Calculated properties

Task: estimate the result of a mean-field microkinetic model on r2SCAN+rVV10//rev-vdW-DF2 (worse than guessing on published processes) for a thermal ALD process for MoSi2 with a MoCl4 dose, then a Si2H6 dose, on Mo/Si-terminated tetragonal MoSi2(110) (doses: 10 Pa for 2 s then 100 Pa for 10 s, with 5 s purges) (remark: this model missed its lab check; self-limited growth; the amount may depend on the film's assumed reach; the outcome rests on a by-product's vapour pressure, which is very unsure).
Answer: net Mo growth per cycle (400 °C) 18 atoms/nm² and net Si growth per cycle (400 °C) 36 atoms/nm²